Calculated properties

Crystal & Case & Functional & Remark & Result \\
\hline
HfO2(-111) (monoclinic, fluorinated, 18.3 F/nm²) & one impact of a neutral 25 eV Cl atom, target at 0 K, bombarded at normal incidence, line of incidence 1.14 Å from F (1.0 Å above the surface) and 1.30 Å from Hf (0.5 Å deep), depth zero at the highest host atom, negative on the vacuum side & r2SCAN molecular dynamics & one trajectory, not a mean & distance from the projectile to the nearest atom at 0.8 fs 3.24 Å; distance from the projectile to the nearest atom at 6.2 fs 2.66 Å; distance from the projectile to the nearest atom at 11.6 fs 2.11 Å; distance from the projectile to the nearest atom at 17.1 fs 1.67 Å; distance from the projectile to the nearest atom at 23.3 fs 1.63 Å; distance from the projectile to the nearest atom at 30.4 fs 1.98 Å \\
reconstructed β-Si3N4(0001) without any termination & one impact of a neutral 50 eV Ar atom, target at 0 K, bombarded at normal incidence, line of incidence 1.78 Å from N (0.8 Å below the surface) and 0.46 Å from Si (1.9 Å below), depth zero at the highest host atom, negative on the vacuum side & r2SCAN molecular dynamics & one trajectory, not a mean & distance from the projectile to the nearest atom at 26.7 fs 1.83 Å; distance from the projectile to the nearest atom at 40.5 fs 2.01 Å; distance from the projectile to the nearest atom at 87.9 fs 2.53 Å; distance from the projectile to the nearest atom at 126 fs 3.02 Å; distance from the projectile to the nearest atom at 142.7 fs 3.17 Å; distance from the projectile to the nearest atom at 176.4 fs 4.17 Å \\
clean W(110) & one impact of a neutral 25 eV H atom, θ = 0° from the surface normal, impact parameter b = 0.87 Å (W, top layer) and 0.84 Å (W, depth 2.1 Å), T_slab = 0 K, depth = 0 at the topmost host atom, negative above & r2SCAN molecular dynamics & one trajectory, not a mean; leaves out the loss to the electrons, which may be larger & distance from the projectile to the nearest atom at 55.2 fs 2.76 Å \\
bare α-quartz SiO2(0001), closed by siloxane bridges & one impact of a neutral 25 eV Ar atom, incident along the normal, aimed at a point 0.1 Å from the highest Si atom, on a line that passes 1.57 Å from O at the top and 1.51 Å from O 0.1 Å below the top, slab at 0 K, depths below the host's highest atom, negative above it & r2SCAN molecular dynamics & one trajectory, not a mean & distance from the projectile to the nearest atom at 57.5 fs 3.26 Å; distance from the projectile to the nearest atom at 74 fs 3.71 Å \\
bare Si0.5Ge0.5(100), with buckled dimers (p(2×2)) & one impact of a neutral 15 eV Ar atom, incident along the normal, aimed at a point 0.1 Å from the middle of the widest gap between the top atoms, on a line that passes 0.51 Å from Ge 2.9 Å below the top and 1.52 Å from Ge 4.3 Å below the top, slab at 0 K, depths below the host's highest atom, negative above it & r2SCAN molecular dynamics & one trajectory, not a mean & distance from the projectile to the nearest atom at 1.3 fs 3.90 Å; distance from the projectile to the nearest atom at 8.9 fs 3.57 Å; distance from the projectile to the nearest atom at 16.6 fs 3.06 Å; distance from the projectile to the nearest atom at 24.4 fs 2.61 Å; distance from the projectile to the nearest atom at 32.7 fs 2.28 Å; distance from the projectile to the nearest atom at 45.8 fs 1.93 Å \\
amorphous Al2O3 (bare surface) & one impact of a neutral 35 eV Ar atom, θ = 0°, aim point 0.1 Å from the topmost Al, impact parameter 0.10 Å to an Al 0.5 Å below the top and 1.69 Å to an O at the top, T = 0 K, depth positive below the host's top atom, negative above & r2SCAN molecular dynamics & one trajectory, not a mean; a learned potential made the glass & distance from the projectile to the nearest atom at 1 fs 3.77 Å; distance from the projectile to the nearest atom at 6 fs 3.20 Å; distance from the projectile to the nearest atom at 11 fs 2.56 Å; distance from the projectile to the nearest atom at 16 fs 1.92 Å; distance from the projectile to the nearest atom at 22.3 fs 1.40 Å; distance from the projectile to the nearest atom at 46.6 fs 2.70 Å \\
Cl/Si(100) at a coverage of 10.2 atoms/nm² (starting from the clean p(2×2) buckled-dimer surface) & one impact of a neutral 25 eV Kr atom, polar angle 0°, aim 0.1 Å from highest Si, trajectory clearing Cl at 1.0 Å above the top by 1.85 Å and Si at the top by 0.10 Å, T_slab = 0 K, depth origin at the host's highest atom, positive downward & r2SCAN molecular dynamics & one trajectory, not a mean & distance from the projectile to the nearest atom at 77.1 fs 2.28 Å; distance from the projectile to the nearest atom at 119.1 fs 3.28 Å; distance from the projectile to the nearest atom at 245.1 fs 3.49 Å; distance from the projectile to the nearest atom at 371.1 fs 3.17 Å; distance from the projectile to the nearest atom at 497.1 fs 3.86 Å; distance from the projectile to the nearest atom at 623.1 fs 4.21 Å \\